[r2SCAN+rVV10] CuInTeS (#9): modulus of rigidity = 24.2 GPa, E = 64.4 GPa, Poisson's ratio = 0.33, theoretical density = 5.61 g/cm3, bulk modulus −V(∂P/∂V) = 62.8 GPa, universal elastic anisotropy (AU) = 0.95
[DFT-r2SCAN] YNi4CuSn2 (R-3m): modulus of rigidity = 38.2 GPa, E = 104 GPa, Poisson's ratio = 0.36, theoretical density = 8.31 g/cm3, bulk modulus −V(∂P/∂V) = 114 GPa, universal elastic anisotropy (AU) = 1.1